First-principles data

MnTiF6 (manganese hexafluorotitanate) in P-1; hybrid DFT (HSE06) (remark: doubtful); CBM effective mass 3.68 m0
Au7Ni2 in P-31m, uniaxial strain ε = -1.5% along [1-100]; hybrid DFT (HSE06); N(E) within ~0.2 eV of E_F 0.388 states/eV per atom; strain-induced change in total energy 1.384 meV/atom; uniaxial tensile stress (negative in compression) -1.730 GPa
Ag2ZnSiTe4 in I-4; SCAN0; calculated band gap 2.40 eV
CeIrSn3 in I4mm; DFT (PBEsol); net magnetization 0.19 μB/atom